{"formula": "cubic Ra2YMoO6(110) slab", "sg": "#225", "case": "11.9 Å thick film", "xc": "DFT-HSE06", "remark": "doubtful: it includes the strain energy of another functional's geometry", "surface formation energy [J/m2]": 1.12}
{"formula": "rhombohedral CoPt2Cu(11-20) slab", "sg": "#160", "case": "8.0 Å thick film", "xc": "EAM (force field)", "surface formation energy [J/m2]": 2.37}
{"formula": "tetragonal NaBH4(110) slab", "sg": "#137", "case": "9.0 Å thick film", "xc": "sX-LDA", "remark": "doubtful: it includes the strain energy of another functional's geometry", "surface formation energy [J/m2]": 0.19}
{"formula": "CaLa4Au5", "sg": "P4/mmm", "case": "(110) surface, 10.4 Å film", "xc": "optB88-vdW", "remark": "doubtful: it includes the strain energy of another functional's geometry", "surface formation energy [J/m2]": 1.03}
{"formula": "monoclinic PdAg4Sn(010) slab", "sg": "#12", "case": "4.3 Å thick film", "xc": "MACE-MPA-0 (machine-learned potential)", "surface formation energy [J/m2]": 0.77}
{"formula": "rhombohedral B4PAsSb2(11-20) slab", "sg": "#160", "case": "5.2 Å thick film", "xc": "HISS", "remark": "doubtful: it includes the strain energy of another functional's geometry", "surface formation energy [J/m2]": 1.52}
{"formula": "orthorhombic Fe2Co5Ge(100) slab", "sg": "#55", "case": "12.2 Å thick film", "xc": "MACE-MPA-0 (machine-learned potential)", "surface formation energy [J/m2]": 2.22}
{"formula": "monoclinic Y4CTe2(001) slab", "sg": "#12", "case": "7.3 Å thick film", "xc": "r2SCAN+SOC", "remark": "doubtful: it includes the strain energy of another functional's geometry", "surface formation energy [J/m2]": 0.52}
{"formula": "tetragonal TaPtZn2(110) slab", "sg": "#99", "case": "4.0 Å thick film", "xc": "r2SCAN+rVV10+SOC", "surface formation energy [J/m2]": 2.08}
{"formula": "Ta5Ru6Cu", "sg": "Immm", "case": "(001) surface, 6.6 Å film", "xc": "r2SCAN+D3(BJ)+SOC", "remark": "doubtful: it includes the strain energy of another functional's geometry", "surface formation energy [J/m2]": 3.20}
{"formula": "IrRh8", "sg": "I4/mmm", "case": "(001) surface, 7.6 Å film", "xc": "PET-OMAD-S (machine-learned potential)", "surface formation energy [J/m2]": 2.69}
{"formula": "tetragonal ScPd7As2(100) slab", "sg": "#139", "case": "8.0 Å thick film", "xc": "r2SCAN+D3(BJ)", "remark": "doubtful: it includes the strain energy of another functional's geometry", "surface formation energy [J/m2]": 1.69}
{"formula": "tetragonal Co4Ga3Ge(110) slab", "sg": "#123", "case": "4.0 Å thick film", "xc": "DFT-r2SCAN", "remark": "doubtful", "surface formation energy [J/m2]": 1.30}
{"formula": "hexagonal LuAuSi(11-20) slab", "sg": "#187", "case": "6.4 Å thick film", "xc": "DFT-r2SCAN", "surface formation energy [J/m2]": 1.49}
{"formula": "trigonal Hf2Zr3N4(10-10) slab", "sg": "#164", "case": "5.6 Å thick film", "xc": "DFT-r2SCAN", "surface formation energy [J/m2]": 2.54}
{"formula": "HfNb2B4", "sg": "Immm", "case": "(010) surface, 8.3 Å film", "xc": "r2SCAN+SOC", "surface formation energy [J/m2]": 4.07}
{"formula": "tetragonal Pt3Cu(110) slab", "sg": "#123", "case": "9.7 Å thick film", "xc": "DFT-r2SCAN", "surface formation energy [J/m2]": 2.06}
{"formula": "orthorhombic NbV2C(010) slab", "sg": "#63", "case": "4.4 Å thick film", "xc": "PET-OMAD-S (machine-learned potential)", "surface formation energy [J/m2]": 2.70}
{"formula": "Zr2NbPd", "sg": "P4/mmm", "case": "(110) surface, 4.7 Å film", "xc": "HISS", "remark": "doubtful: it includes the strain energy of another functional's geometry", "surface formation energy [J/m2]": 1.80}
{"formula": "monoclinic Fe5Pd7(100) slab", "sg": "#12", "case": "13.2 Å thick film", "xc": "DFT-r2SCAN", "surface formation energy [J/m2]": 2.17}
{"formula": "TaIr", "sg": "Pmma", "case": "(100) surface, 6.9 Å film", "xc": "DFT-r2SCAN", "surface formation energy [J/m2]": 2.64}
{"formula": "monoclinic Ba2PdPH(010) slab", "sg": "#11", "case": "8.8 Å thick film", "xc": "DFT-HSE06", "surface formation energy [J/m2]": 0.50}
{"formula": "La2OSe2", "sg": "Cmc21", "case": "(100) surface, 6.2 Å film", "xc": "DFT-HSE06", "surface formation energy [J/m2]": 0.79}
{"formula": "Rb2TeAt6", "sg": "I4/m", "case": "(101) surface, 20.2 Å film", "xc": "DFT-PBEsol", "surface formation energy [J/m2]": 0.08}